First-principles data

δ-titanium hydride [No. 225] by GGA-PBEsol => lattice constant a 4.376 Å, density 3.954 g/cm3, nearest-neighbor distance averaged over all atoms 1.895 Å; vs experiment: a = 4.44 Å (fcc), density = 3.752 g/cm³ (fcc)
SnPbSi2Ge4 [No. 42], (001) plane strained biaxially by -1.5% by GGA-PBEsol => lattice constant a 8.138 Å, b lattice parameter 8.193 Å, length of lattice vector c 11.99 Å, density 5.589 g/cm3, nearest-neighbor distance averaged over all atoms 2.488 Å, shortest Pb–X distance (X in the first shell) 2.620 Å
ordered Hf0.5Zr0.25Ti0.25O2 [No. 111], (001) plane strained biaxially by +2.4% by r²SCAN => lattice constant a 5.160 Å, length of lattice vector c 4.980 Å, density 7.816 g/cm3, nearest-neighbor distance averaged over all atoms 2.000 Å, shortest Zr–X distance (X in the first shell) 2.081 Å, longest Zr bond length in the first coordination shell 2.408 Å
ordered Ga0.5Al0.5As [No. 156], (0001) plane strained biaxially by -1.6% by GGA-PBEsol => lattice constant a 3.947 Å, length of lattice vector c 6.652 Å, density 4.563 g/cm3, nearest-neighbor distance averaged over all atoms 2.435 Å, shortest Ga–X distance (X in the first shell) 2.439 Å, longest Ga bond length in the first coordination shell 2.465 Å